Computed values

Task: estimate the r2SCAN meta-GGA result for SnGa2Au2 (0001) [No. 194] (outermost layer Ga, subsurface Au).
Answer: direction-averaged surface stress (tensile positive) 0.2 N/m